Computed values

crystal, theory, remark, dissociation energy at 0 K [eV]
dissociation of gaseous MoF(OH)⁺ into Mo(OH) and F⁺, ωB97M-V//ωB97X-D3(BJ), not checked against measurements, 14.97